Calculated properties

bare Ir(111), reaction MoCl5 → MoCl4* + Cl* at a full inhibitor layer of (dimethylamino)trimethylsilane (bound by SiMe3(NMe2) → SiC5H14N* + ½ H2; 1.9 per nm²), 1.59 nm² cell by r2SCAN+rVV10 (remark: not checked against measurements; the inhibitors move aside, over an unknown barrier) => reaction energy (from the separated reactants to the adsorbed products) -2.74 eV
amorphous WO3 with 4.1 OH per nm² (a model of tungsten's native oxide), carrying the product of O-H* + Ru(acac)3 → O-Ru(acac)2* + Hacac, reaction Ru(acac)2* + H2 → RuH(acac)* + Hacac, slab cell with a surface area of 1.46 nm² by r2SCAN+rVV10 (remark: not checked against measurements; one patch of a glass that a learned potential made; the precursor's own reaction is doubtful) => reaction energy (from the separated reactants to the adsorbed products) 0.68 eV, reaction energy (from the separated reactants to the separated products) 1.37 eV, desorption energy of the gaseous product 0.69 eV
AlN(0001), with NH2 on three in four of the top Al atoms and NH3 on the rest, carrying the product of Ru(chd)(CO)3 → Ru(chd)(CO)2* + CO, reaction Ru(chd)(CO)2* + H2 → Ru(chd)(CO)2(H2) (which leaves the surface), slab cell with a surface area of 1.00 nm² by r2SCAN+rVV10 (remark: not checked against measurements; the gaseous product is hardly bound there; the polar slab has an unscreened field; the surface rearranged as it relaxed) => reaction energy (from the separated reactants to the adsorbed products) -0.15 eV
H-terminated Si0.5Ge0.5(100)-(2×1) (one H per dimer atom), reaction Si-H* + RuCp2 → Si-Ru(C5H5)* + CpH (with further changes of bonds; RuCp2 = bis(cyclopentadienyl)ruthenium), slab cell with a surface area of 1.22 nm² by r2SCAN+rVV10 (remark: not checked against measurements; one random arrangement of the alloy; other bonds change too) => reaction energy (from the separated reactants to the separated products) 0.29 eV
clean (110) surface of tungsten, reaction Hf(MeCp)2Me(OMe) → C14H19HfO* + H* (by C-H scission; Hf(MeCp)2Me(OMe) = methoxo(methyl)bis(methylcyclopentadienyl)hafnium) at a full inhibitor layer of butanethiol (bound by BuSH → C4H9S* + ½ H2; 6.1 per nm²), less one molecule per cell,, slab cell with a surface area of 1.48 nm² by optB88-vdW//r2SCAN+rVV10 (remark: not checked against measurements; the reference layer relaxed to a lower form) => reaction energy (from the separated reactants to the adsorbed products) 0.84 eV
amorphous HfO2 with 6.7 OH per nm², reaction [C4H9S]* + InMe3 → Me* + [C4H9S]InMe2 (InMe3 = trimethylindium) at a full inhibitor layer of butanethiol (bound by BuSH + OH* → C4H9S* + H2O; 3.3 per nm²), less one molecule per cell,, 1.19 nm² cell by HSE06-D3(BJ)//r2SCAN+rVV10 (remark: not checked against measurements; one patch of a glass that a learned potential made) => reaction energy (from the separated reactants to the separated products) 1.96 eV
bare TiN(100), reaction Ru(EtCp)2 → C14H17Ru* + H* (by C-H scission, on the surface's metal atoms; Ru(EtCp)2 = bis(ethylcyclopentadienyl)ruthenium) at a full inhibitor layer of benzaldehyde (bound by benzaldehyde → benzaldehyde*; 2.2 per nm²), less one molecule per cell,, 1.78 nm² cell by optB88-vdW//r2SCAN+rVV10 (remark: not checked against measurements; its electronic state is in doubt; other bonds change too) => reaction energy (from the separated reactants to the adsorbed products) -0.64 eV
hydroxylated monoclinic ZrO2(-111), with 4.5 bridging OH per nm², carrying the product of O-H* + Ru(PhEt)(Et-chd) → O-Ru(PhEt)(Et-chd·H)*, reaction Ru(PhEt)(Et-chd·H)* + H2 → RuH(PhEt)* + Et-chd·H2, slab cell with a surface area of 1.33 nm² by optB88-vdW//r2SCAN+rVV10 (remark: not checked against measurements) => reaction energy (from the separated reactants to the adsorbed products) -0.29 eV, reaction energy (from the separated reactants to the separated products) 0.10 eV, desorption energy of the gaseous product 0.39 eV
clean (110) surface of molybdenum, reaction C5H9O* + H2 → C5H10O + H* at a full inhibitor layer of pivalic acid (bound by tBuCOOH → C5H9O* + O* + ½ H2; 2.6 per nm²), slab cell with a surface area of 1.54 nm² by r2SCAN+rVV10 (remark: this method missed its lab check on layers' densities and losses) => reaction energy (from the separated reactants to the adsorbed products) -0.58 eV, reaction energy (from the separated reactants to the separated products) 1.87 eV, reaction energy (from the separated reactants to the separated products, with the surface annealed) 1.71 eV, desorption energy of the gaseous product 2.44 eV
bare Ru(0001), reaction [C2H3O2]* + HfCp2Me2 → Me* + [C2H3O2]Hf(C5H5)2Me* (HfCp2Me2 = bis(cyclopentadienyl)dimethylhafnium) at a full inhibitor layer of acetic acid (bound by AcOH → C2H3O2* + ½ H2; 7.6 per nm²), less one molecule per cell,, 1.57 nm² cell by r2SCAN+rVV10 (remark: not checked against measurements; a product has no bond to the surface, and might desorb) => reaction energy (from the separated reactants to the adsorbed products) -1.12 eV
α-cristobalite SiO2(101) with 4.9 NH2 per nm², reaction N-H* + MoOCl4 → N-MoOCl3* + HCl, 1.63 nm² cell by r2SCAN+rVV10 (remark: not checked against measurements; the adsorbed by-product has given its proton to another atom; the slab has a lower form; the surface is metastable, as it has a lower form) => reaction energy (from the separated reactants to the adsorbed products) -1.34 eV, desorption energy of the gaseous product 0.98 eV
Si(100)-2×1 fully covered by H–Si–Si–NH2 dimers with the same orientation along the row, reaction MoCl5 → MoCl5* (in which the surface's Si-Si bond parts), slab cell with a surface area of 1.18 nm² by rev-vdW-DF2//r2SCAN+rVV10 (remark: not checked against measurements; other bonds change too) => reaction energy (from the separated reactants to the adsorbed products) -1.00 eV